DFT-PBE predicts that K2CdO2 (space group I4/mmm) has a ΔE<sub>f</sub> of -1.1 eV atom⁻¹.
r2SCAN+U gives Cr4O3(AsO4)2 (space group P-1) a crystallographic density D<sub>x</sub> of 4.90 g cm⁻³.
DFT-r2SCAN gives Co<sub>2</sub>H<sub>6</sub>LiTa (space group Pmmm, No. 47) (NSP calculation) a ΔE<sub>f</sub> of -0.1 eV atom⁻¹.
r2SCAN+rVV10 gives Bi<sub>2</sub>ClDyO<sub>4</sub> (space group P4/mmm, No. 123) a crystallographic density D<sub>x</sub> of 8.59 g cm⁻³ and a decomposition energy (negative if stable) of -87 meV atom⁻¹.
DFT-PBE gives CMnRu<sub>3</sub> (space group Pm-3m, No. 221) a magnetization M of 0.6 μB per atom.
DFT-r2SCAN gives Fe<sub>2</sub>Se<sub>4</sub>Sr (space group I4/m, No. 87) a crystallographic density D<sub>x</sub> of 4.77 g cm⁻³ and a cohesive energy of the solid of 3.96 eV atom⁻¹.
r2SCAN+U predicts that Fe<sub>4</sub>Li<sub>2</sub>O<sub>7</sub> (space group C2, No. 5) has a ΔE<sub>f</sub> of -1.8 eV atom⁻¹.
DFT-PBE gives MgN<sub>2</sub>W (space group P6<sub>3</sub>/mmc, No. 194) a bulk modulus of 258 GPa.